Calculated properties

r2SCAN predicts that AlSbO4 (space group I41md) has a ΔHf of -2.31 eV atom⁻¹.

r2SCAN gives orthorhombic MgCoAlB₆ (space group Pmma, #51) a ΔHf of -0.22 eV atom⁻¹.

r2SCAN+rVV10 predicts that orthorhombic KBaP (space group Pnma, #62) has a ΔHf of -0.87 eV atom⁻¹.

r2SCAN+rVV10 gives monoclinic SrO₂ (space group C2/c, #15) a ΔHf of -2.17 eV atom⁻¹. In experiments on SrO2 (I4/mmm), the formation enthalpy is -641.42 kJ/mol (298 K).

r2SCAN gives orthorhombic Ba₅Pd₆ (space group Cmmm, #65) a ΔHf of -0.57 eV atom⁻¹.

r2SCAN predicts that orthorhombic CsCo₂As₂ (space group Amm2, #38) has a ΔHf of -0.31 eV atom⁻¹.

HSEsol predicts that tetragonal Li₂Ba₃Te₂F₄ (space group I4/mmm, #139) has a ΔHf of -2.94 eV atom⁻¹.

PBEsol predicts that Li4C4Bi (space group R-3m) has a ΔHf of -0.20 eV atom⁻¹.

r2SCAN gives hexagonal TbCuGeH₂ (space group P6₃/mmc, #194) a ΔHf of -0.51 eV atom⁻¹.

r2SCAN predicts that tetragonal ScNbN₂ (space group I4₁/amd, #141) has a ΔHf of -1.73 eV atom⁻¹.

r2SCAN+U gives Cs6MnO4 (space group P63mc) a ΔHf of -1.31 eV atom⁻¹.

r2SCAN+rVV10 gives tetragonal MgCuSb (space group I4̄c2, #120) a ΔHf of -0.27 eV atom⁻¹.